First-principles data

| compound | space group | case | method | remark | result |
|---|---|---|---|---|---|
| WMoO4 | P-6m2, hexagonal | point defect Sb_{W}, 1 out of 4 | r2SCAN+rVV10 | doubtful | net μ_spin per cell 0.204 Bohr magnetons; maximum site-projected spin moment 0.018 Bohr magnetons |
| In2Al3Sb2As3 | Cm, monoclinic | point defect Sn_{Sb} (next to 1 Al and 3 In), 1 out of 6 | GGA-PBEsol | doubtful: the moment doesn't fit the electron count, so bands are partly filled on this k-mesh | net μ_spin per cell 0.556 Bohr magnetons; maximum site-projected spin moment 0.081 Bohr magnetons |
| ZnSb2O6 | P42/mnm | neutral Zn vacancy, 36-atom cell | GGA-PBEsol | doubtful: the moment doesn't fit the electron count, so bands are partly filled on this k-mesh | net μ_spin per cell 1.492 Bohr magnetons; maximum site-projected spin moment 0.189 Bohr magnetons |
| cubic SrTiO3 | - | point defect Bi_{Ti}, 1 out of 8 | GGA-PBEsol | doubtful | net μ_spin per cell 0.457 Bohr magnetons; maximum site-projected spin moment 0.113 Bohr magnetons |
| TiSiC2 | Cm, monoclinic | point defect P_{C} (site 8 of 8), 1 out of 24 | GGA-PBE | - | net μ_spin per cell 1 Bohr magnetons; maximum site-projected spin moment 0.092 Bohr magnetons |
| wurtzite GaN | - | neutral point defect V_{Ga}, supercell size: 36 atoms | GGA-PBE | doubtful | net μ_spin per cell 3.001 Bohr magnetons |
| KBe2BO3F2 | R32 | P substituting for O, 1 in 12 | GGA-PBE | - | net μ_spin per cell 1 Bohr magnetons; maximum site-projected spin moment 0.209 Bohr magnetons |
| Ge3Si3N8 | P-6, hexagonal | point defect Al_{Ge}, 1 out of 6 | GGA-PBEsol | doubtful: the moment doesn't fit the electron count, so bands are partly filled on this k-mesh | net μ_spin per cell 0.779 Bohr magnetons; maximum site-projected spin moment 0.175 Bohr magnetons |
| CuAlSi2O6 | C2/c, monoclinic | point defect Hg_{Al}, 1 out of 4 | GGA-PBEsol | doubtful: the moment doesn't fit the electron count, so bands are partly filled on this k-mesh | net μ_spin per cell 0.875 Bohr magnetons; maximum site-projected spin moment 0.332 Bohr magnetons |
| dolomite-type BaB2TiO6 | - | point defect Sb_{Ti}, 1 out of 4 | PBE+U | - | net μ_spin per cell 0.999 Bohr magnetons; maximum site-projected spin moment 0.271 Bohr magnetons |
| Ba3SrSi8 | R32, rhombohedral | neutral point defect V_{Si} (site 1 of 2), supercell size: 24 atoms | GGA-PBEsol | - | net μ_spin per cell 0.093 Bohr magnetons; maximum site-projected spin moment 0.005 Bohr magnetons |
| MgZnO2 | R3m, rhombohedral | point defect Mn_{Zn}, 1 out of 7 | PBE+U | - | net μ_spin per cell 5 Bohr magnetons; maximum site-projected spin moment 4.653 Bohr magnetons |
| Sn2SSe3 | P3m1, trigonal | point defect Nb_{Sn} (next to 6 Se), 1 out of 8 | HSE | - | net μ_spin per cell 1 Bohr magnetons; maximum site-projected spin moment 0.447 Bohr magnetons |
| alpha-SnSe | Pnma | Al substituting for Sn, 12.5% Al | r2SCAN+rVV10 | - | net μ_spin per cell 1 Bohr magnetons; maximum site-projected spin moment 0.172 Bohr magnetons |
| AlPb2TaO6 | Pmm2, orthorhombic | point defect F_{O} (site 4 of 5), x_F = 8.33% | mBJ | doubtful | net μ_spin per cell 0.083 Bohr magnetons; maximum site-projected spin moment 0.014 Bohr magnetons |
| wurtzite AlN | - | point defect Pb_{Al}, doped with 2.78% lead and biaxially strained by +1% in the (0001) plane | revPBE+D3(BJ) | - | net μ_spin per cell 1 Bohr magnetons; maximum site-projected spin moment 0.212 Bohr magnetons |